Computed values

Al5W in P6322, 0.2 at.% excess Al
functional: PBEsol + transition-state theory with r2SCAN vibrations
remark: the same calculation in r2SCAN missed its lab check on diffusion in compounds; a lower path may exist
in-plane (basal) diffusion activation energy Q of Al at 300 °C (net atomic transport, not tracer): 2.25 eV
log10 D of Al (D in cm²/s, net transport, not tracer) at 100 °C, perpendicular to the c axis: -31.1
log10 D of Al (D in cm²/s, net transport, not tracer) at 300 °C, perpendicular to the c axis: -20.6
log10 D of Al (D in cm²/s, net transport, not tracer) at 400 °C, perpendicular to the c axis: -17.6

dissociation of adsorbed N2H4 into adsorbed NH2NH and H on Ru(0001) at an EtCp precoverage of 1.3 nm⁻², slab area 1.59 × 10⁻¹⁴ cm² per cell
functional: harmonic transition-state theory on r2SCAN+rVV10//rev-vdW-DF2
remark: the same calculation in rev-vdW-DF2 missed its lab check on clean surfaces' barriers; any barrier to entering the layer is left out
log10 of the reactive sticking coefficient at 300 °C, neglecting site blocking by the layer: 0.0